Task: estimate the HSE06 on r2SCAN geometries result for a Ga atom (bonded to 4 O; 3.71 Å from the defect) at interstitial H (charge -1; as H on metal; nearest metals In at 1.7 Å, Zn at 3.2 Å, Ga at 3.4 Å, Ga at 3.7 Å and Zn at 3.8 Å) in InGaZnO4 (amorphous, low density, 4.75 g/cm³) (remark: such values missed their lab check; a learned potential made the glass; usually not the lowest form at this charge).
Answer: gallium-71 quadrupolar coupling C_Q 24.5 MHz

Task: estimate the LAK on r2SCAN geometries result for a Ga atom (bonded to 6 O; 3.85 Å from the defect) at an O vacancy (charge 0; the missing O was bonded to 4 Ga; nearest metals Ga at 1.4 Å, Ga at 2.0 Å, Ga at 2.1 Å, Ga at 2.2 Å and Ga at 3.4 Å) in glassy Ga2O3 (remark: such values missed their lab check; a learned potential made the glass).
Answer: gallium-71 quadrupolar coupling C_Q -10.9 MHz